First-principles data

Compound & Symmetry & Case & Method & Remark & Result \\
\hline
an isolated pair of neutral He and Lu atoms & - & lowest electronic state found, relative to the separate atoms & scalar-relativistic ωB97M-V & not checked against measurements & interatomic potential at 2.4 Å 0.271 eV; interatomic potential at 2.6 Å 0.188 eV; interatomic potential at 2.8 Å 0.126 eV; interatomic potential at 3 Å 0.081 eV; interatomic potential at 3.25 Å 0.043 eV \\
hexagonal SrPd$_{5}$ & P6/mmm, no. 191 & (10$\bar{1}$0) single crystal, in-plane transport perpendicular to [0001], fully diffuse surface scattering (p = 0) & r2SCAN + a Boltzmann size-effect model & not checked against measurements; its bulk resistivity comes from a calculation that missed its lab check & 295 K resistivity of a 5 nm-thick film 37.0 micro-ohm cm; 295 K resistivity of a 10 nm-thick film 29.8 micro-ohm cm; 295 K resistivity of a 20 nm-thick film 25.8 micro-ohm cm \\
amorphous gallium-zinc oxide (1:1 Ga:Zn) & - & Ga atom (bonded to 4 O; 3.63 Å from the defect) at interstitial H (charge -1; as a hydroxyl; nearest metals Ga at 2.4 Å, Zn at 2.4 Å, Zn at 2.7 Å, Zn at 3.1 Å and Zn at 3.2 Å) & HSE06 on r2SCAN geometries & such values missed their lab check; a learned potential made the glass; metals trap two of the electrons, and in HSE06 such forms are almost never as stable as charge +1; includes a lasting rearrangement of the glass & C_Q(⁷¹Ga) 17.0 MHz \\
Ir_Zr in a-Cu$_{50}$Zr$_{50}$ & - & avg. over sites & PBEsol on r2SCAN geometries & not checked against measurements; a learned potential made the glass; only 1 site gave a value & substitution energy relative to bulk Ir and bulk Zr -0.55 eV \\